Calculated properties

- LiN2NaSn2 in Pm: HSE06 hybrid DFT calculated minimum vertical gap between the valence and conduction bands 2.27 eV
- As2B4N2Zr5 in P-3m1: r2SCAN meta-GGA net spin moment 0.00 μB/atom
- AlBO3 in P21/c: r2SCAN meta-GGA calculated minimum vertical gap between the valence and conduction bands 7.17 eV
- BeWN2 in P63mc: r2SCAN meta-GGA G 195 GPa, elastic modulus (E) 482 GPa
- Al2In4S9 in Cmc21: r²SCAN+rVV10 net spin moment 0.00 μB/atom
- KMo2O4 in P-1: r2SCAN meta-GGA net spin moment 0.00 μB/atom
- HfO25Ta9 in P-1: r2SCAN meta-GGA theoretical density 8.62 g/cm3, decomposition energy (negative if stable) 49 meV atom⁻¹, energy of cohesion 7.32 eV atom⁻¹, electronic density of states at the Fermi level N(E_F) 0.22 per eV per atom
- Be5Hg3Te10Zn2 in C222: r2SCAN meta-GGA formation energy per atom -0.38 eV atom⁻¹